Formula, Symmetry, Theory, Result
Hf2V2C3, C2/m, r2SCAN meta-GGA, magnitude of C_Q(V) 8.89 MHz; highest V NQR frequency 1.87 MHz
BaIn2P2, P63/mmc, r2SCAN+rVV10, magnitude of C_Q(In) 190 MHz; highest In NQR frequency 31.6 MHz; P-site V_zz -3.58 ×10²¹ V/m²; η_Q(P) 0.00
La2Cu2AsO2S, P4mm, r2SCAN meta-GGA, magnitude of C_Q(As) 98.4 MHz; highest As NQR frequency 49.2 MHz; O-site V_zz 0.88 ×10²¹ V/m²; η_Q(O) 0.09; magnitude of C_Q(O) 0.546 MHz; highest O NQR frequency 0.164 MHz
SrO2, C2/c, r2SCAN meta-GGA, magnitude of C_Q(O) 18.3 MHz; highest O NQR frequency 5.50 MHz
Ca2PdGa3Al4, P-4m2, r2SCAN meta-GGA, magnitude of C_Q(Pd) 71.6 MHz; highest Pd NQR frequency 21.5 MHz
ordered TlSn0.5Ge0.5Br3, P21/c, r2SCAN+rVV10, magnitude of C_Q(Ge) 1.43 MHz; highest Ge NQR frequency 0.228 MHz
ZnV2Te2O10, P-1, r2SCAN meta-GGA, magnitude of C_Q(V) 6.12 MHz; highest V NQR frequency 1.27 MHz; Te-site V_zz -47.6 ×10²¹ V/m²; η_Q(Te) 0.28
ZrPd12Cu6, R-3, r2SCAN meta-GGA, magnitude of C_Q(Cu) 3.74 MHz; highest Cu NQR frequency 1.92 MHz
LiMnFeF6, P321, r2SCAN+U, magnitude of C_Q(Mn) 4.03 MHz; highest Mn NQR frequency 1.14 MHz
ScCo2SiB, I4mm, r2SCAN meta-GGA, magnitude of C_Q(Co) 4.52 MHz; highest Co NQR frequency 0.934 MHz; Si-site V_zz 0.73 ×10²¹ V/m²; η_Q(Si) 0.00; B-site V_zz 0.47 ×10²¹ V/m²; η_Q(B) 0.00
Zr5RuSb3, P63/mcm, r2SCAN meta-GGA, magnitude of C_Q(Sb) 87.3 MHz; highest Sb NQR frequency 23.9 MHz
BaPdZn2, R3m, r2SCAN meta-GGA, magnitude of C_Q(Pd) 178 MHz; highest Pd NQR frequency 53.5 MHz
RbIF6, R-3, r2SCAN meta-GGA, magnitude of C_Q(I) 3.08 MHz; highest I NQR frequency 0.923 MHz; F-site V_zz 13.2 ×10²¹ V/m²; η_Q(F) 0.08
GeV4S8, I-4m2, r2SCAN meta-GGA, magnitude of C_Q(V) 2.50 MHz; highest V NQR frequency 0.526 MHz
SrIr2GeSi, P4/nmm, r2SCAN meta-GGA, magnitude of C_Q(Ge) 30.9 MHz; highest Ge NQR frequency 5.15 MHz; Si-site V_zz -2.05 ×10²¹ V/m²; η_Q(Si) 0.00
stannite copper cadmium germanium sulfide, -, r2SCAN meta-GGA, magnitude of C_Q(S) 20.1 MHz; highest S NQR frequency 10.1 MHz
BaSrCaWO6, P-1, r2SCAN meta-GGA, magnitude of C_Q(Sr) 47.2 MHz; highest Sr NQR frequency 7.79 MHz
ScCu2Zn, P63/mmc, r2SCAN meta-GGA, magnitude of C_Q(Cu) 2.67 MHz; highest Cu NQR frequency 1.33 MHz; Zn-site V_zz 8.79 ×10²¹ V/m²; η_Q(Zn) 0.00; magnitude of C_Q(Zn) 25.9 MHz; highest Zn NQR frequency 7.78 MHz
La3Rh2In3Ge, P-62m, r2SCAN meta-GGA, magnitude of C_Q(Ge) 18.2 MHz; highest Ge NQR frequency 3.03 MHz
MnInAlS4, I-4, r2SCAN meta-GGA, magnitude of C_Q(In) 38.3 MHz; highest In NQR frequency 6.38 MHz; Al-site V_zz -0.05 ×10²¹ V/m²; η_Q(Al) 0.09; magnitude of C_Q(Al) 0.179 MHz; highest Al NQR frequency 0.053 MHz
Hf4ON, P21/c, r2SCAN meta-GGA, magnitude of C_Q(N) 0.262 MHz; highest N NQR frequency 0.244 MHz
GaPO4·H2O, C2/c, r2SCAN meta-GGA, magnitude of C_Q(H) 0.160 MHz; highest H NQR frequency 0.123 MHz; P-site V_zz -1.31 ×10²¹ V/m²; η_Q(P) 0.78
C17H14ClN3O4S, P-1, r2SCAN+rVV10, magnitude of C_Q(Cl) 68.7 MHz; highest Cl NQR frequency 34.4 MHz
Ni6PdPt12, R-3, r2SCAN meta-GGA, magnitude of C_Q(Pd) 17.6 MHz; highest Pd NQR frequency 5.28 MHz